* wurtzite gallium mononitride (P6$_{3}$mc), platinum interstitial (Pt$_{i}$), charge +1, spin 1/2, about C1 symmetry, nucleus: Ga with 4 N at 1.90 to 1.95 Å, 3.63 Å from the atom with the most spin: PBEsol on HSE06 geometries (remark: the isotropic part lacks core polarization) isotropic ⁶⁹Ga hyperfine coupling a -11.9 MHz, axial ⁶⁹Ga hyperfine coupling b (A∥ = a + 2b) 1.43 MHz